Calculated properties

When the (100) surface of Fe3Co2Pt4 (C2/m) (7.9 Å film) is calculated with BEEF-vdW, the net moment is 1.57 μB per atom.
We ran GGA-PBEsol on a (11-20) slab of RhCoLa2O6 (R-3) (8.4 Å film) and found that its net moment is 0.27 μB per atom.
We ran HISS on UCs2I6 (P-3m1) and found that its net moment is 0.22 μB per atom.
When a (11-20) slab of PdPt2Co (R-3m) (6.8 Å film) is calculated with HSE, the net moment is 0.84 μB per atom.
Experiment gives FeF2 (amorphous) a saturation moment per atom of 1.3 μB (film, approximate; saturated at high field, below 21 K, magnetization). When FeF2 (C2/m) is calculated with DFT-LDA (remark: not the ground state), the net moment is 1.33 μB per atom.
We ran PBEsol+U+SOC on LaFeF6 (Fm-3m) and found that its net moment is 0.62 μB per atom.
We ran HSE on the (11-20) surface of RbEuS2 (R-3m) (8.3 Å film) and found that its net moment is 1.50 μB per atom.
When CrInCs2I2Cl4 (I4/mmm) is calculated with GGA-PBEsol, the net moment is 0.30 μB per atom.
We ran HSE on the (110) surface of LaTa2Fe3 (P4/mmm) (6.4 Å film) and found that its net moment is 0.83 μB per atom.
We ran HSE on a (110) slab of GaCo2Ge (Fm-3m) (8.1 Å film) and found that its net moment is 0.67 μB per atom.
We ran HSE on 3R-silver nickelate and found that its net moment is 0.25 μB per atom.
When Pd2Cu3Rh (P4/mmm) is calculated with GGA-PBEsol (remark: doubtful), the net moment is 0.09 μB per atom.
We ran TM on CoIr (P-3m1) and found that its net moment is 0.87 μB per atom.
We ran HSE on a (0001) slab of Ni3Co3Fe (P6_3/m) (10.0 Å film) and found that its net moment is 1.57 μB per atom.
We ran BLYP on a (11-20) film of CoNiCu3 (about 7 Å thick, with Ir for the outermost Co) and found that its net moment is 0.30 μB per atom.
We ran HSEsol on the (110) surface of CrGeO4 (I41md) (6.6 Å film) and found that its net moment is 0.33 μB per atom.
When CoMo2Ti3 (P4/mmm) is calculated with r2SCAN+rVV10, the net moment is 0.04 μB per atom.
When a (001) slab of Zn6Cu2Mn (C2/m) (11.3 Å film) is calculated with GGA-PBEsol (remark: not the ground state), the net moment is 0.33 μB per atom.
When UPb2 (Cmmm) is calculated with HSE, the net moment is 1.01 μB per atom.
When a (110) slab of B2 AlDy (5.0 Å film) is calculated with BEEF-vdW, the net moment is 2.40 μB per atom.
We ran DFT-LDA on a (10-11) slab of U2PN2 (P-3m1) (8.7 Å film) and found that its net moment is 0.37 μB per atom.
When a (100) slab of NiBa2B2O6 (C2/m) (12.3 Å film) is calculated with AM05, the net moment is 0.18 μB per atom.
We ran GGA-PBEsol on a thin film exposing the (001) face of Ni2Mo (about 11 Å thick, with Co for the outermost Ni) and found that its net moment is 0.30 μB per atom.
We ran r2SCAN+rVV10 on a (001) slab of CuNi2 (C2/c) (10.1 Å film) and found that its net moment is 0.43 μB per atom.
We ran r²SCAN on Fe2Ir4Pt3 (C2/m) (remark: not the ground state) and found that its net moment is 0.89 μB per atom.
When a (001) slab of V2Al2O7 (C2/c) (4.8 Å film) is calculated with GGA-PBEsol, the net moment is 0.18 μB per atom.
We ran HSE on VAgK2Cl6 (P-3m1) and found that its net moment is 0.20 μB per atom.
We ran HSE on a thin film exposing the (100) face of CuPd2Fe (about 8 Å thick ({110} on the underlying tetragonal axes), with Zn for the outermost Cu) (remark: doubtful: the cells may be in different spin or electronic states, so their differences needn't come from the stated change) and found that its net moment is 0.96 μB per atom.
We ran HSE06+D3 on a 2D sheet of MnPbBr4 (P2/m) (2 layers) and found that its net moment is 0.83 μB per atom.
When a (001) slab of CrHfP (Pnma) (3.7 Å film) is calculated with vdW-DF-cx (remark: doubtful), the net moment is 0.04 μB per atom.
We ran GGA-PBEsol on a thin film exposing the (010) face of Pb2FeLiO6 (about 8 Å thick (on the ordered crystal's own axes), with Sn for the outermost Pb) and found that its net moment is 0.41 μB per atom.
When Fe4NiPt5Cu2 (I4/mmm) is calculated with GGA-PBEsol, the net moment is 1.10 μB per atom.